{"compound": "WTi2VO8", "space_group": "Pmmm", "system": "-1.5% uniaxial strain along [100], other dimensions held", "method": "PBE", "total magnetic moment per atom [Bohr magnetons per atom]": 0.16}
{"compound": "F6LiNiRh", "space_group": "P42nm, No. 102", "method": "PBE+U", "total magnetic moment per atom [Bohr magnetons per atom]": 0.22}
{"compound": "AgSb3V2", "space_group": "P-4m2, No. 115", "system": "cell parameters taken from AgHf2Sb3", "method": "r²SCAN", "total magnetic moment per atom [Bohr magnetons per atom]": 0.77}
{"compound": "AsLiNi6P3", "space_group": "P-6m2, No. 187", "method": "PBE", "total magnetic moment per atom [Bohr magnetons per atom]": 0.00}